* ZrSiC2 (P3m1): PET-OMat-S (machine-learned potential) shear modulus (Hill average) 40.85 GPa, Young's modulus (Hill average) 112.7 GPa, elastic constant C11 271.1 GPa, elastic constant C12 91.71 GPa, elastic constant C13 87.43 GPa, elastic constant C33 323.5 GPa
* Sc4GaN5 (I4/mmm, No. 139): PET-MAD-S 1.6+D3(BJ) (machine-learned potential) shear modulus (Hill average) 162.2 GPa, Young's modulus (Hill average) 386.7 GPa, elastic constant C11 431.2 GPa, elastic constant C12 69.64 GPa, elastic constant C13 118.3 GPa, elastic constant C33 406.5 GPa
* GeS2O6 (P2_1/c, No. 14): DFT (PBE) shear modulus (Hill average) 29.50 GPa, Young's modulus (Hill average) 71.98 GPa, Poisson's ratio (Hill average) 0.220, longitudinal speed of sound in a polycrystal 5.122 km/s, transverse speed of sound in a polycrystal 3.069 km/s
* Fe7Pd (Im-3m): MACE-MPA-0 (machine-learned potential) shear modulus (Hill average) 77.41 GPa, Young's modulus (Hill average) 203.6 GPa, elastic constant C11 238.9 GPa, elastic constant C12 155.8 GPa, elastic constant C44 117.2 GPa, Poisson's ratio (Hill average) 0.315
* Ba3SnTi2O9 (P4/mmm, No. 123): rigid-ion Morse (force field) shear modulus (Hill average) 90.75 GPa, Young's modulus (Hill average) 228.8 GPa, elastic constant C11 240.1 GPa, elastic constant C12 115.4 GPa, elastic constant C13 119.2 GPa, elastic constant C33 246.2 GPa
* Li2HSeCl (Imma, No. 74): MACE-MPA-0 (machine-learned potential) shear modulus (Hill average) 5.55 GPa, Young's modulus (Hill average) 14.64 GPa, highest zone-centre vibration of the computed cell 2372 cm⁻¹, Poisson's ratio (Hill average) 0.320, longitudinal speed of sound in a polycrystal 3.224 km/s, transverse speed of sound in a polycrystal 1.659 km/s
* Hf2Si2PBr (P4mm, No. 99), with the lattice vectors of Hf2Si2PCl: PET-OMAD-S (machine-learned potential) shear modulus (Hill average) 94.98 GPa, Young's modulus (Hill average) 233.4 GPa, elastic constant C11 235.5 GPa, elastic constant C12 102.8 GPa, elastic constant C13 90.26 GPa, elastic constant C33 252.8 GPa
* InGa4AlAs6 (P3m1): SevenNet-l3i5 (machine-learned potential) shear modulus (Hill average) 27.51 GPa, Young's modulus (Hill average) 70.78 GPa, elastic constant C11 93.21 GPa, elastic constant C12 37.34 GPa, elastic constant C13 32.55 GPa, elastic constant C33 105.8 GPa
* PtPdNi2 (P4mm, No. 99): EAM (force field) shear modulus (Hill average) 57.56 GPa, Young's modulus (Hill average) 156.8 GPa, elastic constant C11 286.3 GPa, elastic constant C12 132.0 GPa, elastic constant C13 169.2 GPa, elastic constant C33 206.1 GPa
* VMn3O8 (C2/m, No. 12): PET-OMat-S (machine-learned potential) shear modulus (Hill average) 97.54 GPa, Young's modulus (Hill average) 248.2 GPa
* TiNbWN3 (P3m1, No. 156): SevenNet-0 (machine-learned potential) shear modulus (Hill average) 62.53 GPa, Young's modulus (Hill average) 175.3 GPa, elastic constant C11 419.0 GPa, elastic constant C12 270.2 GPa, elastic constant C13 240.7 GPa, elastic constant C33 357.9 GPa
* Ga7N2P3As2 (Imm2): PET-OMat-S (machine-learned potential) shear modulus (Hill average) 52.29 GPa, Young's modulus (Hill average) 129.8 GPa, Poisson's ratio (Hill average) 0.241, Vickers hardness (empirical estimate) 7.896 GPa, longitudinal speed of sound in a polycrystal 5.638 km/s, transverse speed of sound in a polycrystal 3.292 km/s
* Al4PAs3 (I-42m, No. 121): PET-OMAD-S (machine-learned potential) shear modulus (Hill average) 37.26 GPa, Young's modulus (Hill average) 95.10 GPa, elastic constant C11 103.8 GPa, elastic constant C12 54.32 GPa, elastic constant C13 54.40 GPa, elastic constant C33 103.6 GPa
* Sc2InN3 (P4/mmm): PET-MAD-S 1.6 (machine-learned potential) shear modulus (Hill average) 134.4 GPa, Young's modulus (Hill average) 326.9 GPa, elastic constant C11 393.6 GPa, elastic constant C12 70.73 GPa, elastic constant C13 116.0 GPa, elastic constant C33 332.9 GPa
* ZnGeO3 (zinc metagermanate) (C2/m, No. 12): MACE-MPA-0 (machine-learned potential) shear modulus (Hill average) 46.56 GPa, Young's modulus (Hill average) 125.4 GPa, Poisson's ratio (Hill average) 0.347, longitudinal speed of sound in a polycrystal 5.959 km/s, transverse speed of sound in a polycrystal 2.887 km/s, elastic Debye temperature 433.6 K
* Nb2MnB2 (P4/mbm, No. 127): MACE-MPA-0 (machine-learned potential) shear modulus (Hill average) 164.6 GPa, Young's modulus (Hill average) 413.4 GPa, elastic constant C11 450.8 GPa, elastic constant C12 162.9 GPa, elastic constant C13 214.8 GPa, elastic constant C33 461.6 GPa
* Mn4InAlB4 (Cmmm, No. 65): PET-OMat-S (machine-learned potential) (remark: doubtful: it relaxed to a cell whose proportions differ from the given one's by over 8%) shear modulus (Hill average) 90.68 GPa, Young's modulus (Hill average) 234.2 GPa, Poisson's ratio (Hill average) 0.291, longitudinal speed of sound in a polycrystal 6.719 km/s, transverse speed of sound in a polycrystal 3.645 km/s, elastic Debye temperature 564.9 K
* SrPbCrNbO6 (F-43m, No. 216): MACE-MPA-0 (machine-learned potential) shear modulus (Hill average) 81.21 GPa, Young's modulus (Hill average) 208.7 GPa, elastic constant C11 270.2 GPa, elastic constant C12 107.8 GPa, elastic constant C44 81.22 GPa
* Sn2Ge3 (Cm, No. 8): GFN1-xTB (tight binding) shear modulus (Hill average) 25.93 GPa, Young's modulus (Hill average) 68.92 GPa, Poisson's ratio (Hill average) 0.329, Vickers hardness (empirical estimate) 3.915 GPa, longitudinal speed of sound in a polycrystal 4.291 km/s, transverse speed of sound in a polycrystal 2.166 km/s
* InTl3C3 (P-6m2): PET-MAD-S 1.6 (machine-learned potential) shear modulus (Hill average) 27.32 GPa, Young's modulus (Hill average) 72.33 GPa, elastic constant C11 133.0 GPa, elastic constant C12 55.56 GPa, elastic constant C13 31.86 GPa, elastic constant C33 116.2 GPa
* Ga3BAs4 (P-43m, No. 215): MACE-MPA-0 (machine-learned potential) shear modulus (Hill average) 36.91 GPa, Young's modulus (Hill average) 94.58 GPa, elastic constant C11 106.2 GPa, elastic constant C12 55.01 GPa, elastic constant C44 47.21 GPa, Poisson's ratio (Hill average) 0.281
* CaCdAsBr (P-6m2): MACE-MPA-0 (machine-learned potential) shear modulus (Hill average) 7.97 GPa, Young's modulus (Hill average) 22.38 GPa, elastic constant C11 55.26 GPa, elastic constant C12 50.41 GPa, elastic constant C13 13.55 GPa, elastic constant C33 86.92 GPa
* Ga5AlN6 (Cm, No. 8): GFN1-xTB (tight binding) shear modulus (Hill average) 52.08 GPa, Young's modulus (Hill average) 132.6 GPa, Poisson's ratio (Hill average) 0.273, Vickers hardness (empirical estimate) 7.864 GPa, longitudinal speed of sound in a polycrystal 5.808 km/s, transverse speed of sound in a polycrystal 3.244 km/s
* CsSrClI2 (P4/mmm, No. 123): MACE-MPA-0 (machine-learned potential) shear modulus (Hill average) 6.83 GPa, Young's modulus (Hill average) 17.53 GPa, elastic constant C11 31.00 GPa, elastic constant C12 3.64 GPa, elastic constant C13 2.70 GPa, elastic constant C33 42.67 GPa